{"formula": "Cr₄AgZnTe₈", "sg": "F-43m, #216", "xc": "HSE06 hybrid DFT", "calculated band gap [eV]": 0.0}
{"formula": "SrCuAsF", "sg": "P4/nmm, #129", "xc": "DFT (PBEsol)", "volume [Å³/atom]": 18}